DFT results

Crystal & System & Theory & Remark & E$_{a}$ relative to separately adsorbed reactants [eV] \\
\hline
*CH$_{3}$C + *O → *CH$_{2}$C + *OH on Rh(100) & - & rev-vdW-DF2 & this method missed its lab check & 1.30 \\
Langmuir–Hinshelwood step acac(ad) + O(ad) → CH$_{3}$C(O)CHC(CH$_{2}$)O(ad) + OH(ad) on Ir(100) & acac: acetylacetonate & RPBE//rev-vdW-DF2 & - & 0.92 \\